Computed values

rev-vdW-DF2 run on reaction CuCl* + Zn* → ZnCl* + Cu* on Cu(111) (remark: the saddle is only one stage's, and another may be higher; DFT didn't follow the whole path) finished: Cu-Cl distance in the transition state (breaking bond) = 2.10 Å, Cl-Zn distance in the transition state (forming bond) = 4.17 Å, magnitude of the transition state's imaginary frequency (rigid slab) = 27 cm-1, net Bader charge on the adsorbate in the transition state = -0.04 e, zero-point correction to the forward barrier = 0.00 eV